Calculated properties

Ti5Al2C3 in R-3m was studied in r²SCAN, where its phonon-limited resistivity at 300 K equals 15.6 μΩ cm.
MgAl in P4/mmm was studied in r²SCAN, where its phonon-limited resistivity at 300 K equals 4.6 μΩ cm. When MgAl (phase not stated) is measured, the resistivity is 38 μΩ cm.